[PBEsol+DMFT] Fe₃Mn₈Nb in P3m1, no. 156: calculated band-gap energy = 0.00 eV
[GGA-PBEsol] NaHg2AlS4 in I-42m: calculated band-gap energy = 0.95 eV
[HSE] ordered Ta₀.₅Nb₀.₅Rh₃ in P4/mmm, no. 123, -4.5% biaxial strain in the (001) plane, other dimensions held: calculated band-gap energy = 0.00 eV
[BLYP] Co₂MnTa in P4/mmm, no. 123, spins up-up-down: calculated band-gap energy = 0.00 eV
[HSEsol] NbTe4 in P4/mcc, +2.25% uniaxial strain along [001], other dimensions held: calculated band-gap energy = 0.00 eV; vs measured: unstrained NbTe4 (P4/mcc): band gap = 0 eV (metallic, no gap)
[HSE] Sn₂PbBaO₆ in R32, no. 155: calculated band-gap energy = 2.80 eV
[HSE06+D3] MgSn2O3 in C2/m, -2% biaxial strain in the (001) plane: calculated band-gap energy = 2.19 eV
[GGA-PBEsol] ZrTiGe2Se2 in P4mm: calculated band-gap energy = 0.00 eV